First-principles data

With r2SCAN+rVV10 fit to orders, we obtain for Mn2Sb6Se11 (P-3m1) (transition: Néel) a Weiss temperature θ from a fit to spin-configuration energies of -2344 K. With r2SCAN+U fit to orders, we obtain for Fe2O3 (C2/m) (transition: Curie) a Weiss temperature θ from a fit to spin-configuration energies of -1346 K. Experimentally, Fe2O3 (hematite, R-3c) has a Curie-Weiss temperature of -2000 K. Calculations on KMnBr3 (I4/mcm) (transition: Néel) with r2SCAN+U+rVV10 fit to orders yield a Weiss temperature θ from a fit to spin-configuration energies of -140 K, a magnon bandwidth from energy mapping of 11 meV and a magnon velocity v_m by energy-mapping analysis of 5.7 km/s. Calculations on VOF (Cm) (transition: Curie) with r2SCAN+U fit to orders yield a Weiss temperature θ from a fit to spin-configuration energies of 397 K, a magnon bandwidth from energy mapping of 194 meV and a spin-wave stiffness D from energy mapping of 156 meV Å². When VOF (rutile, P42/mnm) is measured, the Curie-Weiss temperature is -10 K.